Calculated properties

According to r2SCAN+rVV10, a (1 3 0)-oriented surface of hafnium silicide (Hf$_{3}$Si) (P4$_{2}$/n, no. 86) has a surface formation energy of 2.4 J/m2.
At the DFT (r2SCAN) level, hafnium titanium nitride (Hf$_{2}$Ti$_{2}$N$_{3}$) (R$\bar{3}$m, no. 166) shows a mass per unit volume of 9.75 g cm⁻³, a formation energy ΔE$_{cp}$ relative to the most competing phases of 53 meV/atom, a crystal binding energy relative to isolated atoms of 6.90 eV atom⁻¹ and a density of states at the Fermi level of 0.34 per eV per atom.